1. La4Ti3O12(10-14) (R-3)/BaSrTi2O6(110) (I4mm) [perovskite (100)]: r2SCAN+rVV10 interface separation energy 1.69 J/m2, shortest film–substrate distance 1.84 Å, interface dipole Δ -1.32 eV
2. Si(100) (Fd-3m)/GeSe(100) (Pnma), lattice match 3: r2SCAN+rVV10 with HSE06 band edges valence-band offset (film minus the substrate) -0.0135 eV, conduction-band offset (film minus the substrate) -0.230 eV
3. Cu(111) on a polar orthorhombic hafnia-structured HfO2(110) substrate: r2SCAN+rVV10 (remark: this method failed a lab check: a work of adhesion's change between two substrates) work of interfacial separation per unit area 1.30 J/m2, W_ad (capped at 2γ_metal) 1.30 J/m2, contact angle (CA) 107 deg
4. La(0001) (P63/mmc)/Nb3Ge(111) (Pm-3n): r2SCAN+rVV10 interface separation energy 2.86 J/m2, shortest film–substrate distance 2.95 Å, Φ(film) − Φ(substrate) -0.564 eV
5. WSe2(0001) (P63/mmc)/Al5C3N(0001) (P63/mmc): r2SCAN+rVV10 interface separation energy 0.536 J/m2, shortest film–substrate distance 2.86 Å, interface dipole Δ -0.129 eV
6. Ir(001) on ZrO2(100) (polar orthorhombic hafnia structure): r2SCAN+rVV10 with HSE06 band edges n-type Schottky barrier height 2.11 eV
7. Mn-Co-Al compound Mn4Co5Al in P4/mmm, #123: r2SCAN magnetic moment 0.0 μB per atom
8. BaF2(110) (Fm-3m)/CaBr2(110) (Pnnm): r2SCAN+rVV10 with HSE06 band edges valence-band offset (film minus the substrate) -2.50 eV, conduction-band offset (film minus the substrate) 0.448 eV
9. NaF(100) (Fm-3m)/Ba2ZrS4(001) (I4/mmm), lattice match 2: r2SCAN+rVV10 with HSE06 band edges valence-band offset (film minus the substrate) -4.28 eV, conduction-band offset (film minus the substrate) 3.19 eV
10. I41/amd TiO2(101) on P-3m1 HfS2(0001): r2SCAN+rVV10 with HSE06 band edges valence-band offset (film minus the substrate) -1.58 eV, conduction-band offset (film minus the substrate) 0.163 eV
11. ThAl in Cmcm, partner: sapphire(0001): r2SCAN+rVV10 W_ad on sapphire(0001) (r²SCAN+rVV10) 2.05 J/m2
12. InN(10-10) (P63mc)/AlP(100) (F-43m): r2SCAN+rVV10 with HSE06 band edges valence-band offset (film minus the substrate) -0.437 eV, conduction-band offset (film minus the substrate) -2.02 eV
13. Ni(001) on a LiTaO3(10−10) substrate: r2SCAN+rVV10 interfacial separation 1.85 Å
14. R-3c LaAlO3(01-12) on F-43m GaP(100), fit 2: r2SCAN+rVV10 shortest film–substrate distance 1.84 Å
15. Pb(111)/monolayer MoTe2 junction: r2SCAN+rVV10 work per unit area to rigidly separate the interface 0.416 J/m2, interfacial spacing 3.46 Å, work function Φ of the contact 3.91 eV, E_vac(with sheet) − E_vac(without sheet) 0.292 eV
16. KMgF3(100) (Pm-3m)/Ge(110) (Fd-3m), lattice match 3: r2SCAN+rVV10 interface separation energy 0.252 J/m2, shortest film–substrate distance 2.96 Å, interface dipole Δ 0.0541 eV